DFT results

With r2SCAN+U+rVV10, we obtain for RbCoMnCl₆ [P1, #1] a separation of the two highest valence bands in the VBM spin channel of 0.22 eV.
Calculations on FeRh6Ir [Fm-3m] with r2SCAN + SOC yield a magnetocrystalline anisotropy energy per unit volume of -0.90 MJ/m³ and an E_MAE of -0.61 meV per magnetic atom.
Calculations on KSc(C₂O₄)₂·2H₂O [P6₂22, #180] with r2SCAN+rVV10 yield a ΔEf of -1.62 eV atom⁻¹.
Calculations on AuSn₄Sb₂ [C2/m, #12] with r2SCAN+rVV10 yield a bare intraband plasma frequency ħω_p of 5.01 eV, a minimum Drude plasma frequency over polarization directions of 3.34 eV, a ħω of the lowest plasmon of 13.98 eV, a negative of the ratio of the real to the imaginary part of the permittivity at 633 nm of 0.28, a solar energy absorption of an opaque layer of 34 % and a daylight transmission at 10 nm thickness of 19 %.
Calculations on ordered Mn₂NiGe₀.₅Si₀.₅ [P4̄m2, #115] with r2SCAN yield a 3d orbital population per Mn atom (occupied states) of 5.7, a band center ε_3d − EF of occupied Mn states of -3.30 eV, a 3d orbital population per Ni atom (occupied states) of 8.9, a band center ε_3d − EF of occupied Ni states of -2.31 eV, a 4s orbital population per Ge atom (occupied states) of 1.5 and a band center ε_4s − EF of occupied Ge states of -9.96 eV.
With r2SCAN, we obtain for Ca3Zn2Ga [P4/mmm] a partial DOS of Ca 3d states at EF per eV and Ca atom of 0.45, a partial DOS of Zn 3d states at EF per eV and Zn atom of 0.004, a partial DOS of Ga 4s states at EF per eV and Ga atom of 0.036 and a partial DOS of Ga 4p states at EF per eV and Ga atom of 0.48.
Calculations on V₅Ga₂Si [I4/mcm, #140] with r2SCAN yield a volume dependence of the magnetic moment, ∂ln m/∂ln V of 5.09 and a bulk modulus −V(∂P/∂V) of 143 GPa.
With r2SCAN, we obtain for Y8PtAs3Se4 [R-3m] an average Bader volume of Y of 15.7 Å^3, an average Bader volume of Pt of 35.2 Å^3, an average Bader volume of As of 33.2 Å^3 and an average Bader volume of Se of 32.7 Å^3.
Calculations on RbLiSe [P4/nmm, #129] with r2SCAN+rVV10 yield a Bader partial charge averaged over Rb sites of 0.75 e, a Bader partial charge averaged over Li sites of 0.88 e and a Bader partial charge averaged over Se sites of -1.63 e.
Calculations on NaTl2WF6 [C2/m] with HSE06 yield a calculated smallest direct gap of 1.90 eV.
With r2SCAN, we obtain for ScZr2Ru [Imm2] a product of resistivity and electron mean free path along the least favourable axis of 19.1 ×10⁻¹⁶ Ω m².
Calculations on Ag₄InF₇ [P1̄, #2] with r2SCAN yield an energy above the ground-state hull of 48 meV/atom, a cohesion energy of 3.35 eV atom⁻¹ and a mass per unit volume of 6.52 g/cc.
Calculations on CsLiPaTe3 [P21/m] with r2SCAN+rVV10 yield an electron effective mass m* of 25.00 m_e.
Calculations on Mg16Al12Ge [Cm] with r2SCAN yield an average Bader volume of Mg of 8.1 Å^3, an average Bader volume of Al of 33.5 Å^3 and an average Bader volume of Ge of 35.7 Å^3.
Calculations on C18H28N2O9 [C2] with HSE06 yield a calculated smallest direct gap of 5.40 eV and a calculated E_gap with SO coupling of 5.36 eV.
With r2SCAN+rVV10, we obtain for Ac₆CrSi₂S₁₄ [P1, #1] a V/N of 25.0 A^3/atom.